DFT results

CH3C adsorbed on Al-terminated Al3Ta(110) by rev-vdW-DF2 (remark: this method missed its lab check) -> formation energy referenced to gas-phase CH4 and H2 2.04 eV
Rh(C2H5)(CO)2 adsorbed on RhAl(110) exposing both Al and Rh atoms by rev-vdW-DF2 (remark: this method missed its lab check) -> formation energy taking Rh(s), CH4(g), H2O(g) and H2(g) as the reference states 3.71 eV
RuO on the (0001) surface of ruthenium precovered with 13.8 zinc atoms per nm², 1.02 nm² cell by optB88-vdW//rev-vdW-DF2 (remark: the same calculation in rev-vdW-DF2 missed its lab check on clean surfaces) -> reaction energy of formation from solid ruthenium, gaseous H2O and gaseous H2 -0.10 eV, ΔΔE_ads vs. clean surface (positive = weaker binding) -1.18 eV
SiH2Cl adsorption on Ru/Si-terminated CsCl-type RuSi(110) by RPBE//rev-vdW-DF2 (remark: the same calculation in rev-vdW-DF2 missed its lab check) -> energy of formation from SiH4(g), HCl(g) and H2(g) -1.51 eV
a Si vacancy near the interface of SiO2 on Si0.75Ge0.25(001) strained to Si, 3.3 Å into the Si0.75Ge0.25 from interface 2, at a site bonded to 1 Ge + 3 Si, Fermi level at the VBM of Si0.75Ge0.25, against Si by DFT (r2SCAN) (remark: one site in one model; a nearby site is lower; a lower state of another sort isn't counted; not converged with the cell's size; not checked against measurements) -> ΔE_f, charge state +1 3.37 eV
substitutional fluorine impurity (F_O) in amorphous InGaZnO4, at an O site originally bonded to Ga at 1.83 Å, In at 2.11 Å, In at 2.18 Å, In at 2.27 Å, Fermi level at the conduction band minimum, against ½F2 and ½O2 by hybrid DFT (HSE06) (remark: a learned potential made the glass; not checked against measurements; one site in one model; includes a lasting rearrangement of the glass) -> ΔE_f (charge -1) 1.06 eV
SiI on (010)-oriented ScSi with a mixed Sc/Si terminating layer (crystal axes chosen so that c < a < b) by optB88-vdW//rev-vdW-DF2 (remark: the same calculation in rev-vdW-DF2 missed its lab check; the program warned about an electronic state; some starts fell apart, so it may be short-lived) -> energy of formation from SiH4(g), HI(g) and H2(g) -2.36 eV
Al(CH3)3F adsorbed on Mo(321) by RPBE//rev-vdW-DF2 (remark: the same calculation in rev-vdW-DF2 missed its lab check; a bond is so stretched that an adsorbate may be little more than its pieces) -> formation energy taking Al(s), CH4(g), HF(g) and H2(g) as the reference states 0.02 eV
flake-C10 adsorbed on Rh(211), flake-C10: two fused rings of six bare carbon atoms by rev-vdW-DF2 (remark: this method missed its lab check) -> formation energy referenced to gas-phase CH4 and H2 16.03 eV
F_O in amorphous In-Ga-Zn-O (In:Ga:Zn = 5:1:3), at an O site originally bonded to Ga at 1.88 Å, In at 2.16 Å, In at 2.18 Å, In at 2.23 Å, Fermi level at the conduction band minimum, against ½F2 and ½O2 by HISS (remark: a learned potential made the glass; not checked against measurements; one site in one model; includes a lasting rearrangement of the glass) -> ΔE_f (charge -1) 0.49 eV
O_i in amorphous Ga2O3, at a site where it rests at charge 0 as a peroxide ion, with O bonded to Ga at 1.93 Å, Ga at 1.96 Å, and O bonded to Ga at 2.03 Å, Ga at 2.12 Å, Fermi level at the conduction band minimum, against ½O2 by DFT (r2SCAN) (remark: a learned potential made the glass; not checked against measurements, and a related check on crystals missed; one site in one model) -> ΔE_f (charge 0) 1.16 eV, ΔE_f (charge -2) -1.98 eV
an O vacancy near the interface of amorphous Al2O3 on amorphous In3GaZn2O8, 5.2 Å into the amorphous Al2O3 from interface 1, at a site bonded to 4 Al, Fermi level at the VBM of amorphous In3GaZn2O8, against O2 molecules by HISS (remark: one site in one model; not checked against measurements) -> ΔE_f, charge state +1 3.27 eV, ΔE_f, charge state 0 7.09 eV
a-In-Ga-O (In:Ga = 1:1) containing an F_i defect, at a site where it rests at charge -1 as a fluoride ion, with F bonded to Ga at 1.99 Å, Ga at 2.07 Å, Fermi level at the conduction band minimum, against ½F2 by HISS (remark: a learned potential made the glass; not checked against measurements; one site in one model) -> ΔE_f (charge -1) -3.74 eV
Cl on O's site in amorphous In-Ga oxide (In:Ga = 2:1), at an O site originally bonded to Ga at 1.85 Å, In at 2.07 Å, In at 2.11 Å, Fermi level at the conduction band minimum, against ½Cl2 and ½O2 by HSE06 (relaxed in HSE06) (remark: a learned potential made the glass; not checked against measurements; one site in one model; may include the glass's own relaxation) -> ΔE_f (charge +1) 1.91 eV, ΔE_f (charge -1) 4.89 eV
atomic nitrogen adsorbed on Al-terminated RuAl(100) by optB88-vdW//rev-vdW-DF2 (remark: the same calculation in rev-vdW-DF2 missed its lab check) -> formation energy referenced to gas-phase NH3 and H2 0.11 eV
CH3CNC(CH3)NC(CH2)CH2 adsorbed on Ni-terminated δ-Ni2Si(100) (axes b < a < c) by optB88-vdW//rev-vdW-DF2 (remark: the same calculation in rev-vdW-DF2 missed its lab check) -> energy of formation from CH4(g), NH3(g) and H2(g) 7.06 eV